Carbon-site phosphorus (P_{C}) in Al2Zr4CN (P-3m1) (on 1 of 4 sublattice sites) was studied in WC, where its density of states within about 0.4 eV of the Fermi energy equals 0.392 states/eV per atom. Within PBE+D3(BJ), selenium-site arsenic (As_{Se}) (next to 3 Hf) in ordered Hf0.5Zr0.5S1.5Se0.5 (P3m1) (on 1 of 6 sublattice sites) is found to have a substitution energy E_sub of 2.25 eV. InGaAlSb3 (Imm2) was studied in MACE-MPA-0 (machine-learned potential), where its V/N equals 31.8 A^3/atom. Arsenic-site sulfur (S_{As}) in zinc-blende AlAs (on 1 of 16 sublattice sites) was studied in LDA (remark: doubtful), where its net spin magnetisation per cell equals 0.000 μ_B and its largest on-site spin moment equals 0.000 μ_B.